Simulation summary

Task: estimate the PBEsol on rescaled r2SCAN geometries (VASP) result for Mn on In's site at the intrinsic stacking fault on (111) in InP in F-43m (charge -1) (remark: not checked against measurements; uncertain by about 0.005 eV from the potential step across the fault).
Answer: dopant segregation energy at the site closest to the fault plane, taken from the side of the polar fault with the lower dopant energy, negative values meaning segregation is favored 0.031 eV and minimum segregation energy over sites near the planar fault, for the side of the polar fault on which the defect has the lower energy, negative if bound to the fault 0.008 eV

Task: estimate the r2SCAN+rVV10//rev-vdW-DF2 result for the reaction BH2F* → BH2* + F* on Ir(100) (remark: the same calculation in rev-vdW-DF2 missed its lab check; the path may rise further; only an estimate, as no saddle converged; a reactant or product has no intact minimum; further bonds break past the saddle).
Answer: transition-state energy relative to the gas-phase reactant -0.18 eV